Calculated properties

HSE06 with spin-orbit coupling gives hexagonal Li2CuN in No. 191 an E_g^dir − E_g (HSE06+SOC) of 0.56 eV.
HSE06 with spin-orbit coupling predicts that Li2CuSb in F-43m has an E_g^dir − E_g (HSE06+SOC) of 1.00 eV.
HSE06 with spin-orbit coupling predicts that cubic silver(I) arsenate (Ag3AsO4) in No. 218 has an E_g^dir − E_g (HSE06+SOC) of 0.11 eV.
HSE06 with spin-orbit coupling gives orthorhombic Na2AuSb in No. 63 an E_g^dir − E_g (HSE06+SOC) of 0.07 eV.
HSE06 with spin-orbit coupling gives tetragonal BaHfN2 in No. 129 an E_g^dir − E_g (HSE06+SOC) of 0.01 eV.
HSE06 with spin-orbit coupling gives cubic Na2CuSb in No. 216 an E_g^dir − E_g (HSE06+SOC) of 0.00 eV.